Calculated properties

Ni2B on 4H-SiC (0001) by r2SCAN with HSE06 band edges (remark: this method failed its lab check) -> n-SBH 1.16 eV, p-SBH 1.98 eV
orthorhombic Bi2S3 (100) with a tetragonal LaOF (100) overlayer by r2SCAN+rVV10 with HSE06 band edges -> VBO (LaOF − Bi2S3) -1.10 eV